Calculated properties

We ran vdW-DF-cx on cubic Ti₃Rh (Fm3̄m, cubic) (remark: not the ground state) and found that its density of states within about 0.2 eV of the Fermi energy is 1.596 states/eV per atom, its mean Fermi speed is 2.900 10⁵ m/s, its electron spin polarization in an energy window around EF is -2.91 % and its largest atomic spin magnetic moment is 0.308 Bohr magnetons.
We ran HSE06 on tetragonal NbNi₄ (I4/m, tetragonal) and found that its density of states within about 0.2 eV of the Fermi energy is 0.588 states/eV per atom.
When orthorhombic TaMnIrNi (Pmmm, orthorhombic) is calculated with r2SCAN-L, the density of states within about 0.2 eV of the Fermi energy is 0.595 states/eV per atom, the mean Fermi speed is 3.792 10⁵ m/s, the electron spin polarization in an energy window around EF is -53.63 % and the largest atomic spin magnetic moment is 2.801 Bohr magnetons.
We ran HSE06 on orthorhombic MgScTiCSn (Pmmm, orthorhombic) (+2.25% uniaxial strain along [010]) and found that its density of states within about 0.2 eV of the Fermi energy is 0.394 states/eV per atom, its strain energy Es is 4.622 meV/atom and its σ_uniaxial (tensile > 0) is 3.875 GPa.
We ran rev-vdW-DF2 on HfTaCoNi (Amm2) and found that its density of states within about 0.2 eV of the Fermi energy is 0.522 states/eV per atom and its mean Fermi speed is 3.206 10⁵ m/s.
When tetragonal Ta₄FeCo (I422, tetragonal) (+4.5% shear strain between [110] and [001]) is calculated with AM05, the density of states within about 0.2 eV of the Fermi energy is 0.985 states/eV per atom, the strain energy Es is 6.445 meV/atom and the τ is 3.078 GPa.
When trigonal YInGa (P3m1, trigonal) is calculated with r²SCAN (remark: doubtful: it relaxed to a cell whose proportions differ from the given one's by over 8%), the density of states within about 0.2 eV of the Fermi energy is 0.369 states/eV per atom and the mean Fermi speed is 6.376 10⁵ m/s.
When tetragonal BaLaHf₂O₅ (P4/mmm, tetragonal) is calculated with r2SCAN+D3(BJ)-ATM, the density of states within about 0.2 eV of the Fermi energy is 0.154 states/eV per atom.
When fluorite-type PtSn2 (Fm-3m) (+1% biaxial strain in the (111) plane) is calculated with HSE06, the density of states within about 0.2 eV of the Fermi energy is 0.278 states/eV per atom, the mean Fermi speed is 10.46 10⁵ m/s, the strain energy Es is 2.128 meV/atom and the average in-plane stress (σxx + σyy)/2 (tensile > 0) is 1.510 GPa.
We ran r²SCAN on tetragonal Sc₂AuIn (P4/mmm, tetragonal) (at 2 GPa) and found that its density of states within about 0.2 eV of the Fermi energy is 0.666 states/eV per atom.
When tetragonal V₂Co₃ (I4/mmm, tetragonal) (at 4 GPa) is calculated with PBEsol, the density of states within about 0.2 eV of the Fermi energy is 0.955 states/eV per atom, the electron spin polarization in an energy window around EF is -18.21 % and the largest atomic spin magnetic moment is 1.120 Bohr magnetons.
We ran AM05 on orthorhombic Nb₄Pt (Fmmm, orthorhombic) and found that its density of states within about 0.2 eV of the Fermi energy is 1.068 states/eV per atom.
We ran PBEsol+SOC on tetragonal Co₃CuAl₂ (P4mm, tetragonal) and found that its density of states within about 0.2 eV of the Fermi energy is 0.719 states/eV per atom, its largest atomic spin magnetic moment is 1.347 Bohr magnetons and its maximum magnitude of the site-projected orbital moment is 0.048 Bohr magnetons.
We ran r²SCAN on trigonal Zr₄CSb₂P (P3̄m1, trigonal) and found that its density of states within about 0.2 eV of the Fermi energy is 0.522 states/eV per atom.
When orthorhombic TiGe (Immm, orthorhombic) is calculated with HSE06, the density of states within about 0.2 eV of the Fermi energy is 0.560 states/eV per atom.
We ran MS2 on Fe5Sn (P-3m1) and found that its density of states within about 0.2 eV of the Fermi energy is 0.646 states/eV per atom, its electron spin polarization in an energy window around EF is -35.29 % and its largest atomic spin magnetic moment is 2.631 Bohr magnetons.
We ran r²SCAN on hexagonal Ti₂Sn (P6₃/mmc, hexagonal) (+3% biaxial strain in the (0001) plane, other dimensions held) and found that its density of states within about 0.2 eV of the Fermi energy is 0.549 states/eV per atom, its strain energy Es is 30.82 meV/atom and its average in-plane stress (σxx + σyy)/2 (tensile > 0) is 8.336 GPa.
When tetragonal MgZr₂Rh (P4mm, tetragonal) (+1.5% uniaxial strain along [110], other dimensions held) is calculated with LAK, the density of states within about 0.2 eV of the Fermi energy is 0.447 states/eV per atom and the mean Fermi speed is 4.255 10⁵ m/s.
When rhombohedral Ca₂Pd₃Si (R3̄m, rhombohedral) is calculated with WC, the density of states within about 0.2 eV of the Fermi energy is 0.326 states/eV per atom.
When trigonal Al₃BN₂P₂ (P3m1, trigonal) is calculated with vdW-DF-cx, the density of states within about 0.2 eV of the Fermi energy is 0.061 states/eV per atom.
When tetragonal Cd₅SSe₂Te₂ (I4mm, tetragonal) is calculated with PBEsol, the density of states within about 0.2 eV of the Fermi energy is 0.236 states/eV per atom.
We ran HSE06 on tetragonal BaSr₂MgO (P4/mmm, tetragonal) and found that its density of states within about 0.2 eV of the Fermi energy is 0.499 states/eV per atom.
When tetragonal ScAg₂Ga₂ (I4/mmm, tetragonal) is calculated with PBEsol, the density of states within about 0.2 eV of the Fermi energy is 0.659 states/eV per atom.
We ran WC on tetragonal YNi₂Ga₂C (P4/mmm, tetragonal) and found that its density of states within about 0.2 eV of the Fermi energy is 0.440 states/eV per atom.